cuprite copper(I) oxide, H interstitial defect (H_{i}), net spin 1 μB at charge 0 and 0 μB at charge -1, in a metastable form at charge 0
functional: r2SCAN
remark: such values missed their lab check
Franck–Condon relaxation energy in charge state 0 after a vertical transition from charge state -1: 0.11 eV
Franck–Condon relaxation energy in charge state -1 after a vertical transition from charge state 0: 0.11 eV

4H-silicon carbide, vacancy on the C sublattice complexed with a Si-on-C antisite (V_{C}–Si_{C}), on the hexagonal site of C and the quasi-cubic site of C, net spin 1 μB at charge +1 and 0 μB at charge 0, in a metastable form at charge +1
functional: r2SCAN
remark: such values missed their lab check
Franck–Condon relaxation energy in charge state +1 after a vertical transition from charge state 0: 0.50 eV
Huang–Rhys factor in charge state +1, starting from the geometry of charge state 0: 13
effective phonon frequency ħΩ for charge state +1 in the +1/0 configuration coordinate diagram: 34 meV
Franck–Condon relaxation energy in charge state 0 after a vertical transition from charge state +1: 0.53 eV
Huang–Rhys factor in charge state 0, starting from the geometry of charge state +1: 13
effective phonon frequency ħΩ for charge state 0 in the +1/0 configuration coordinate diagram: 37 meV